DFT results

According to LAK on r²SCAN geometries, an O atom (bonded to 1 Ga and 2 Zn; 3.61 Å from the defect) at an O vacancy (charge 0; the missing O was bonded to 1 In and 2 Ga; nearest metals Ga at 1.5 Å, In at 1.7 Å, Ga at 2.5 Å, Zn at 3.3 Å and In at 3.4 Å) in amorphous InGaZnO4 of low density (5.53 g/cm³) (remark: such values missed their lab check; a learned potential made the glass) has a ¹⁷O C_Q of 4.18 MHz.